When Sr_Sc in AlB2-type ScB2 (25% Sr doping) is calculated with LDA, the DOS near EF (about ±0.4 eV) is 0.368 states/eV per atom.
We ran r²SCAN+rVV10 on the Sc2HfNiCu2Al3 (010) surface [Amm2, No. 38] (12.0 Å thick film) and found that its DOS near EF (about ±0.2 eV) is 0.590 states/eV per atom.